{"compound": "Ti at the coincidence interface of Rh(111) with N-terminated WC-type TaN(0001)", "system": "one solute atom per 1.00 nm², matched at 16:13 surface cells, rotated by 13.9°, TaN strained by 1.5% and 1.5%", "method": "DFT (r2SCAN)", "remark": "not checked against measurements; an idealized interface, with no sites tried inside the TaN", "segregation energy at the preferred site with respect to the substitutional position in bulk Rh (negative = exothermic) [eV]": -1.19}
{"compound": "Mg at the Σ5 (310)[001] symmetric tilt grain boundary in fcc Rh", "system": "substituting for Rh 1.8 Å from the boundary plane, one solute atom per 0.91 nm²", "method": "DFT (r2SCAN)", "remark": "this method missed its lab check", "energy of the segregated solute minus that of the solute on a substitutional site in bulk Rh [eV]": 0.03}
{"compound": "Ta at the Rh(111)/TiN(111) coincidence interface with Ti-terminated TiN", "system": "solute coverage 1 atom per 1.00 nm², 16:13 coincidence cell, 13.9° rotation, TiN strained -0.4% and -0.4%", "method": "DFT-PBEsol", "remark": "not checked against measurements; an idealized interface, with no sites tried inside the TiN", "segregation energy at the preferred site with respect to the substitutional position in bulk Rh (negative = exothermic) [eV]": 0.12}
{"compound": "Rh(111)/Si-terminated 3C-SiC(111) coincidence interface containing Ta", "system": "substituting on the most compressed Rh site, one solute atom per 0.75 nm², matched at 4:3 surface cells, rotated by 30°, SiC strained by 0.7% and 0.7%", "method": "DFT (r2SCAN)", "remark": "not checked against measurements; an idealized interface, with no sites tried inside the SiC", "energy of the segregated solute minus that of the solute on a substitutional site in bulk Rh [eV]": -0.05}